Computed values

formula & symmetry & method & remark & result \\
\hline
tetragonal Ir2FeSi & P4/mmm & r2SCAN & - & volume 13 Å³ per atom \\
Sc3Ag2Au & P4/mmm & r2SCAN & - & states at Fermi level with spin-orbit coupling 0.67 per eV per atom \\
rhombohedral PuZnPO & R-3m & r2SCAN & - & sizes of spin moments (with spin-orbit coupling, Pu) 4.15 μB \\
PdPtAgAl & P4mm & r2SCAN & - & resistivity times mean free path along worst axis 12.6 ×10⁻¹⁶ Ω m² \\
monoclinic ScNbCo & C2/m & r2SCAN & - & absorption of a small sphere in water (400 to 700 nm) 11 μm²/μm³; absorption of a small sphere in water (700 to 1350 nm) 4.5 μm²/μm³ \\
tetragonal RaAg6Se4 & I4/mmm & r2SCAN & - & absorption of a small sphere in water (400 to 700 nm) 9.3 μm²/μm³; absorption of a small sphere in water (700 to 1350 nm) 3.2 μm²/μm³ \\
tetragonal SmMn2Ge2 & I4/mmm & r2SCAN & - & formation energy -0.6 eV per atom \\
CeDyZn2As2O2 & P4mm & HSE06 & 4f levels left out & theoretical least direct gap 1.58 eV \\
monoclinic K3Dy2TmO6 & C2/m & r2SCAN & - & formation energy -3.1 eV per atom \\
monoclinic Y2Ag3SnSe6 & C2/m & r2SCAN & - & electrons per atom (filled shells, Se 4p) 4.7; band centre from the Fermi level (filled shells, Se 4p) -2.91 eV \\
tetragonal TlBiPa2O8 & I-4 & HSE06 & - & theoretical band gap 2.5 eV \\
orthorhombic Rb2LiVS4 & Fddd & r²SCAN+rVV10 & - & field gradient Vzz (Rb) 1.84 ×10²¹ V/m²; field gradient's asymmetry (Rb) 0.07; quadrupole coupling size (Rb) 5.94 MHz; highest NQR line (Rb) 2.97 MHz; field gradient Vzz (Li) -0.052 ×10²¹ V/m²; field gradient's asymmetry (Li) 0.44 \\